Calculated properties

When In$_2$Ga$_3$AsSb$_4$ (11$\bar{2}$0) (R3m, No. 160) (4.4 Å film) is calculated with DFT-PBEsol, the E$_{surf}$ is 0.42 J/m2. We ran DFT-HSE06 on Nb$_5$Cr$_4$Al (110) (P4/mmm, No. 123) (8.8 Å film) (remark: doubtful: it includes the strain energy of another functional's geometry) and found that its E$_{surf}$ is 2.68 J/m2. When Mg$_3$SeTe$_2$ (010) (Cc, No. 9) (13.3 Å film) is calculated with DFT-PBEsol, the E$_{surf}$ is 0.42 J/m2. We ran DFT-PBEsol on Sc$_4$Pt$_3$Ga (11$\bar{2}$0) (R$\bar{3}$m, No. 166) (6.9 Å film) and found that its E$_{surf}$ is 1.32 J/m2. When the (001) surface of Ag2Al (C2/c) (4.6 Å film) is calculated with PET-OMAD-S (machine-learned potential), the E$_{surf}$ is 0.91 J/m2. We ran r2SCAN+rVV10 on the (100) surface of Sr4CaS5 (I4/mmm) (4.2 Å film) and found that its E$_{surf}$ is 0.88 J/m2. We ran PET-MAD-S 1.6 (machine-learned potential) on GaAlP$_2$ (001) (P2/m, No. 10) (6.5 Å film) and found that its E$_{surf}$ is 0.68 J/m2. We ran PET-MAD-S 1.6+D3(BJ) (machine-learned potential) on Cd$_4$HgS$_4$Se (010) (Cm, No. 8) (8.3 Å film) and found that its E$_{surf}$ is 0.50 J/m2. We ran DFT-r2SCAN on a (001) slab of SrTeO$_4$ (strontium tellurate) (Pbcn, No. 60) (7.6 Å film) and found that its E$_{surf}$ is 0.92 J/m2. When RuPSe (010) (P2$_1$/c, No. 14) (11.8 Å film) is calculated with DFT (LDA) (remark: doubtful: it includes the strain energy of another functional's geometry), the E$_{surf}$ is 1.51 J/m2. When the (11-20) surface of MgCdS2 (R3m) (6.1 Å film) is calculated with DFT-HSE06, the E$_{surf}$ is 0.53 J/m2. When HgZn$_2$Se$_2$Te (11$\bar{2}$0) (P3m1, No. 156) (6.3 Å film) is calculated with DFT-HSE06, the E$_{surf}$ is 0.25 J/m2. We ran DFT-PBEsol on TiTa$_8$ (100) (I4/mmm, No. 139) (19.6 Å film) and found that its E$_{surf}$ is 2.78 J/m2. We ran PET-OMat-S (machine-learned potential) on Pd$_2$AgSn$_2$ (10$\bar{1}$0) (P$\bar{3}$m1, No. 164) (11.8 Å film) and found that its E$_{surf}$ is 1.00 J/m2. When Pt$_2$Pd$_4$In (100) (C2/m, No. 12) (8.6 Å film) is calculated with DFT-PBEsol, the E$_{surf}$ is 2.11 J/m2. We ran MS-B86bl on TiVN (001) (P2$_1$/c, No. 14) (8.6 Å film) (remark: doubtful: it includes the strain energy of another functional's geometry) and found that its E$_{surf}$ is 2.80 J/m2. We ran DFT-r2SCAN on RhZn$_2$Ga (0001) (P6$_3$/mmc, No. 194) (11.9 Å film) and found that its E$_{surf}$ is 1.15 J/m2. We ran DFT-PBEsol on RuCoCu$_2$ (110) (P4/mmm, No. 123) (8.8 Å film) and found that its E$_{surf}$ is 2.33 J/m2. When Na$_4$CdAs$_2$ (11$\bar{2}$0) (R$\bar{3}$m, No. 166) (12.8 Å film) is calculated with DFT-PBEsol, the E$_{surf}$ is 0.38 J/m2. We ran r2SCAN+SOC on MgSc$_4$AgZn$_2$ (11$\bar{2}$0) (R$\bar{3}$m, No. 166) (9.6 Å film) (remark: doubtful: it includes the strain energy of another functional's geometry) and found that its E$_{surf}$ is 1.32 J/m2. When a (100) slab of PuOBr (plutonium(III) oxybromide) (P4/nmm, No. 129) (8.1 Å film) is calculated with optPBE-vdW (remark: doubtful: it includes the strain energy of another functional's geometry), the E$_{surf}$ is 0.76 J/m2. When the (110) surface of rutile VO2 (P42/mnm) (12.8 Å film) is calculated with DFT-PBEsol, the E$_{surf}$ is 0.39 J/m2. We ran r2SCAN+SOC on AgCu$_4$Zn$_5$ (101) (P4/mmm, No. 123) (11.2 Å film) (remark: doubtful: it includes the strain energy of another functional's geometry) and found that its E$_{surf}$ is 1.44 J/m2. When Ta$_6$Nb$_5$ (001) (C2/m, No. 12) (12.4 Å film) is calculated with PET-OMAD-S (machine-learned potential), the E$_{surf}$ is 2.63 J/m2.